{"compound": "Cu2O", "space_group": "Pn-3m", "system": "V(O)-Mg(Cu), charge -1", "method": "r²SCAN", "remark": "such values missed their lab check, which had only other elements", "Cu 2p XPS binding energy shift from the pristine host (initial-state approximation, one atom 1.1 Å away from the defect center) [eV]": -0.83, "Cu 2p XPS binding energy shift from the pristine host (initial-state approximation, one atom 2.4 Å away from the defect center) [eV]": -1.12, "Cu 2p XPS binding energy shift from the pristine host (initial-state approximation, one atom 2.8 Å away from the defect center) [eV]": -0.51, "Cu 2p XPS binding energy shift from the pristine host (initial-state approximation, one atom 3.0 Å away from the defect center) [eV]": -0.59, "Cu 2p XPS binding energy shift from the pristine host (initial-state approximation, one atom 3.1 Å away from the defect center) [eV]": -0.38, "Cu 2p XPS binding energy shift from the pristine host (initial-state approximation, one atom 3.2 Å away from the defect center) [eV]": -0.91}
{"compound": "β-Si3N4(0001) with respective NH2 and NH surface densities of 6.0 and 6.0 nm⁻²", "system": "reaction N-Ta(NtBu)(NEt2)2* + NH3 + NH3 → N-Ta(NtBu)(NH2)(NEt2)* + HNEt2 + NH3 (co-reactant's ligand exchange; following N-H* + Ta(NtBu)(NEt2)3 → N-Ta(NtBu)(NEt2)2* + HNEt2; the grafted Ta is bonded to one NH of the surface), 1.50 nm² cell", "method": "rev-vdW-DF2//r²SCAN+rVV10", "remark": "not checked against measurements", "joint adsorption energy of both molecules before reaction, negative if bound [eV]": -0.79, "net energy change from isolated reactants to isolated products [eV]": 0.21, "overall reaction energy at the most favourable site found (isolated reactants → isolated products) [eV]": 0.13, "reaction energy from isolated reactants to adsorbed products (before desorption) [eV]": -0.14, "desorption energy of both gaseous products [eV]": 0.35}
{"compound": "gas-phase abstraction Rh(EtCp)(chd) + OH → Rh(cyclo[C(CH2CH2)CHCHCHCH])(chd) + H2O", "system": "chd: 1,3-cyclohexadiene", "method": "r²SCAN-D4//ωB97X-D3(BJ)", "remark": "the same calculation in ωB97M-V missed its lab check on activation energies", "enthalpy of the doublet transition state relative to the separated reactants at 298 K [kJ/mol]": -37.0}
{"compound": "atomic chlorine adsorbed on the silicon-terminated (011) surface of PtSi", "system": "axes b < a < c, 1.3 Cl atoms/nm², most stable site", "method": "r²SCAN+rVV10 on rescaled rev-vdW-DF2 geometries", "remark": "the same calculation in rev-vdW-DF2 missed its lab check on pure metals", "adsorption energy of Cl referenced to gaseous HCl minus ½ H2, negative if exothermic [eV]": -1.71}